Computed values

We ran optB88-vdW on a Hf5 Ru6 Zr1(010) slab (Cmmm) (film 20.5 angstroms in thickness) (remark: doubtful: it includes the strain energy of another functional's geometry) and found that its surface energy is 2.5 J m-2.
We ran DFT-r2SCAN on Ni-site Fe (Fe_{Ni}) (site 2 of 3) in Al1 Ni1 (P3m1) (with 16.7% iron) and found that its a-axis length is 2.714 angstrom, its unit cell dimension c is 11.84 angstrom, its doped-site bond distance d_avg, averaged over the 12 nearest neighbours is 2.626 angstrom and its change in cell volume per atom is 1.163 %.
When Sn-site Ga (Ga_{Sn}) (next to 3 Se and 3 Te) in Pb1 Se2 Sn2 Te1 (P3m1) (1/8 substitution) is calculated with DFT-PBEsol, the calculated E_LUMO − E_HOMO is 0.000 eV.
When a Ru1 Ti3(110) slab (Fm-3m) (film 11.0 angstroms in thickness) is calculated with BLYP, the work function is 3.8 eV.
When B4 Ca1 Sc1 (P6/mmm) is calculated with WC, the electronic density of states near the Fermi level (within about 0.4 eV) is 0.254 states/eV per atom.
When a (100) film of Zr2AlSi2 (about 8 Å thick (on the ordered crystal's own axes), with Ga for the outermost Al) is calculated with DFT-PBEsol, the work function is 4.1 eV.
When Y15AuO24 (R-3) is calculated with DFT-r2SCAN, the highest spin magnetic moment among all atomic sites is 0.875 Bohr magnetons.
When ordered Mg2TiSi0.5Ge0.5N4 (Pm) is calculated with DFT-PBEsol, the E_form is -1.1 eV per atom.
When AuAl (P4/nmm) is calculated with HISS, the electronic density of states near the Fermi level (within about 0.4 eV) is 0.218 states/eV per atom.
We ran SOGGA on a Co1 Ga1 Y1(10-10) slab (P-62m) (film 17.9 angstroms in thickness) (remark: doubtful: it includes the strain energy of another functional's geometry) and found that its surface energy is 1.7 J m-2.
We ran r²SCAN+D3(BJ) on a neutral S vacancy (site 2 of 5) in NbW3S5Se3 (P3m1) (36-atom cell) and found that its electronic density of states near the Fermi level (within about 0.4 eV) is 0.222 states/eV per atom.
We ran SevenNet-0+D3(BJ) (machine-learned potential) on Se-site As (As_{Se}) in ordered In0.25Ga0.75Te0.75Se0.25 (P3m1) (1/4 substitution) and found that its energy of substitution is 1.2 eV.
When an Au2 La1 Ni1(001) slab (Cmcm) (film 3.7 angstroms in thickness) is calculated with vdW-DF-C09 (remark: doubtful: it includes the strain energy of another functional's geometry), the surface energy is 1.9 J m-2.
We ran DFT-r2SCAN on a Cu2 Ge1 Hg1 S1 Se3(010) slab (Cm) (film 8.0 angstroms in thickness) and found that its average nearest-neighbor distance is 2.312 angstrom, its height difference between the highest and lowest nuclei in the film is 8.202 angstrom and its shortest interatomic distance is 2.128 angstrom.
When a Co6 Ge6 Sc1(10-11) slab (P6/mmm) (film 3.8 angstroms in thickness) is calculated with HISS, the electronic density of states near the Fermi level (within about 0.2 eV) is 0.376 states/eV per atom.
We ran vdW-DF3-opt2 on Si-site Ga (Ga_{Si}) in Si1 W2 (Fddd) (1/12 substitution) and found that its electronic density of states near the Fermi level (within about 0.4 eV) is 0.517 states/eV per atom.
When Ru-site Ag (Ag_{Ru}) (site 1 of 3) in Co7 Rh2 Ru3 (P3m1) (with 11.1% silver) is calculated with DFT-HSE06, the electronic density of states near the Fermi level (within about 0.4 eV) is 0.417 states/eV per atom, the near-EF spin polarization is -0.68 %, the net spin magnetization integrated over the cell is 52.92 Bohr magnetons and the highest spin magnetic moment among all atomic sites is 2.370 Bohr magnetons.
When an Au5 Pt4(110) slab (I4/mmm) (film 6.0 angstroms in thickness) is calculated with DFT-r2SCAN, the average nearest-neighbor distance is 2.808 angstrom, the height difference between the highest and lowest nuclei in the film is 4.374 angstrom and the shortest interatomic distance is 2.767 angstrom.
We ran r²SCAN+rVV10 on a neutral vacancy on the Ni sublattice (V_{Ni}) in B2 Hf1 Ni2 (I4/mmm) (25-atom simulation cell, with respect to the elemental phases) and found that its formation enthalpy is 2.6 eV.
When La5 Te1 Zn2 (I4/mcm) is calculated with DFT-HSE06, the electronic density of states near the Fermi level (within about 0.4 eV) is 0.839 states/eV per atom.
When an Al1 Pt1 Y4 Zn2(11-20) slab (R-3m) (film 7.5 angstroms in thickness) is calculated with DFT (LDA), the electronic density of states near the Fermi level (within about 0.2 eV) is 0.755 states/eV per atom.
When Ru-site Mn (Mn_{Ru}) in Os1 P4 Ru1 (P2/m) (1/8 substitution) is calculated with DFT (LDA) (remark: doubtful), the calculated widest band gap in the vicinity of the Fermi level is 0.291 eV.
When TlMo2O2Cl7 (P-1) is calculated with TM, the calculated E_LUMO − E_HOMO is 0.965 eV.
When a neutral vacancy on the Pd sublattice (V_{Pd}) (6-fold site) in As2 Pd7 Te2 Zn1 (I4/mmm) (24-atom host supercell) is calculated with MS-B86bl, the electronic density of states near the Fermi level (within about 0.4 eV) is 0.494 states/eV per atom.